Computed values

| Crystal | Case | Functional | Remark | Result |
|---|---|---|---|---|
| interstitial N2 in an amorphous In–Ga–Zn oxide with atomic ratio In:Ga:Zn = 2:2:1 | site beside a cavity, molecular N2 when q = 0, no metal–N bond at either end, n-type limit with E_F at the CBM, vs. N2 gas | DD-PBE0 | a learned potential made the glass; not checked against measurements; without dispersion; one site in one model | ΔE_f (charge 0) 1.43 eV |
| amorphous MoO3 with 4.1 OH per nm² (a model of molybdenum's native oxide) | reaction O-[C3H9Si]* + MoO2Cl2 → O-MoOCl2(O[C3H9Si])* at a full inhibitor layer of (dimethylamino)trimethylsilane (bound by SiMe3(NMe2) + H* → SiC3H9* + C2H7N; 2.7 per nm²), 1.46 nm² cell, gas at 10 Pa | transition-state theory on HSE06-D3(BJ)//r2SCAN+rVV10 | not checked against measurements; from a constrained structure, not a true saddle; one patch of a glass that a learned potential made; with estimated vibrations | log10[k(400 °C)/s⁻¹] for the adsorbed precursor state reacting 5.9 |